palladium trifluoride in R-3c, #167 (+1.8% [1-100]/[11-20] shear strain) was studied in MACE-MPA-0 (machine-learned potential), where its energy relative to the unstrained cell equals 0.303 meV/atom and its shear stress equals 0.371 GPa.